compound & symmetry & system & functional & theoretical band-gap energy [eV] & experiment \\
\hline
Sc5GaN6 & P2/m & - & DFT (PBEsol) & 0.22 & - \\
AlGeSe & #166 & on the lattice of AlGeTe & r2SCAN0 & 1.84 & - \\
Rb2KTeH & #123 & +2% uniaxial strain along [100] & DD-PBE0 & 4.10 & - \\
SrAg2Te2 & #164 & - & WC & 0.79 & - \\
Hf2ZrN2 & #12 & - & r2SCAN+D3(BJ)-ATM & 0.00 & - \\
L12 TiPt3 & Pm-3m & +1% uniaxial strain along [111] & DFT (r2SCAN) & 0.00 & - \\
Rb2CsTeH & #123 & - & DFT (PBEsol) & 2.20 & - \\
Fe6AlGaSi4 & #139 & - & hybrid DFT (HSE06) & 0.00 & - \\
ZnPbF6 & #148 & +3% uniaxial strain along [1-100] & GW (G0W0 from r2SCAN) & 5.08 & - \\
LaCuAs & P-6m2 & - & hybrid DFT (HSE06) & 0.00 & - \\
ZnSe & - & +0.5% uniaxial strain along [110] & hybrid DFT (HSE06) & 2.41 & unstrained ZnSe (sphalerite, F-43m): band gap = 2.58 eV (at Γ) \\
Sn2Cd2SeTe3 & #160 & - & hybrid DFT (HSE06) & 0.00 & - \\
A15 Ta3Sn & - & -2.4% biaxial strain in the (001) plane & vdW-DF3-opt1 & 0.00 & unstrained Ta3Sn (A15, Pm-3n): band gap = 0 eV (a metal, no gap) \\
Ag4C2S3O3 & #6 & - & hybrid DFT (HSE06) & 2.63 & - \\
Pb4Cd2S3Se3 & #12 & +2.25% uniaxial strain along [010], other dimensions held & M06-HF & 5.64 & - \\
K2ZrTaO6 & #225 & - & hybrid DFT (HSE06) & 0.00 & - \\
Cu2CaCl4 & P-42m & - & DFT (r2SCAN) & 2.01 & - \\
CsCu2BiCl6 & #148 & -3% uniaxial strain along [0001] & DFT (LDA) & 1.95 & - \\
CaLuS2 & #123 & - & DFT (LDA) & 0.00 & - \\
CsNaPdO2 & C2/m & - & hybrid DFT (HSE06) & 2.24 & - \\
HfPdCuGa2 & #119 & on the lattice of HfPdCuSi2 & HSE12s+SOC & 0.00 & - \\
antiperovskite Ba3SnO & #221 & - & r2SCAN+D3(BJ) & 0.00 & - \\
GaSiIO6 & #149 & - & sX-LDA & 2.10 & - \\
HgCu3S3Te & #160 & - & hybrid DFT (HSE06) & 0.00 & - \\
InAl3O6 & #8 & - & hybrid DFT (HSE06) & 5.12 & - \\
wurtzite SiGe & #186 & +3.6% shear strain between [11-20] and [0001] & hybrid DFT (HSE06) & 0.85 & Si0.5Ge0.5 (alloy, amorphous): optical gap = 1.45 eV (film, hydrogenated a-Si,Ge:H, about 50 at.% Ge, glow discharge, Tauc plot) \\
TaMoSSe3 & #156 & - & DFT (LDA) & 0.00 & - \\
SrCaNI & #160 & on the lattice of SrCaNBr & DFT (PBEsol) & 1.84 & - \\
ZnCdN4F4 & #12 & - & TASK & 6.18 & - \\
B33 NiTi & #63 & -1% biaxial strain in the (001) plane & hybrid DFT (HSE06) & 0.00 & unstrained NiTi (phase not stated): band gap = 0 eV (metallic, no gap) \\
Cd3PbSe4 & #160 & - & DD-r2SCANH & 2.05 & - \\
BeNa2I3Br & #8 & - & PBE0 & 5.49 & - \\